Calculated properties

CsRb2KS2 (P-4m2, No. 115) / DFT (LDA) (remark: doubtful: it includes the strain energy of another functional's geometry) / energy of mixing ΔE_mix (reference states: Rb3KS2 and Cs3KS2, both in space group P-4m2) 1.988 meV/atom